GFN1-xTB (tight binding) gives monoclinic In2GaAl4PAs6 (Cm) an average volume per atom of 22.9 A^3/atom.
DFT (PBEsol) gives monoclinic Ge5STe4 (Cm) an average volume per atom of 24.7 A^3/atom.